DFT results

Q: What does vdW-DF-cx give for B2 HfCo (space group Pm-3m)?
A: The Hf spin magnetic moment ms is 0.02 μB and the Co spin magnetic moment ms is 0.33 μB.

Task: estimate the HSE06+D3 result for cubic Laves phase HfZn2.
Answer: Hf spin magnetic moment ms 0.62 μB